We ran r²SCAN+rVV10 on the reaction AlMe2(OiPr) → AlMe(OiPr)* + Me* (AlMe2(OiPr) = isopropoxodimethylaluminium) at a full inhibitor layer of acetylacetone (enol) (bound by Hacac → C5H7O2* + ½ H2; 2.5 per nm²) on clean (0001) surface of ruthenium (1.57 nm² of surface per supercell) (remark: the inhibitors move aside, over an unknown barrier) and found that its transition-state Al–C distance (reacting atoms) is 3.17 Å, its transition-state Al–Ru distance (reacting atoms) is 2.91 Å and its transition-state C–Ru distance (reacting atoms) is 2.34 Å.

When the reaction AlMe2(OiPr) → AlMe(OiPr)* + Me* (AlMe2(OiPr) = isopropoxodimethylaluminium) at a full inhibitor layer of acetic acid (bound by AcOH → C2H3O2* + ½ H2; 6.7 per nm²) on bare Cu(111) (1.48 nm² cell) is calculated with r²SCAN+rVV10 (remark: an unconfirmed saddle; the inhibitors move aside, over an unknown barrier), the transition-state Al–C distance (reacting atoms) is 2.03 Å, the transition-state Al–Cu distance (reacting atoms) is 3.22 Å and the transition-state C–Cu distance (reacting atoms) is 2.35 Å.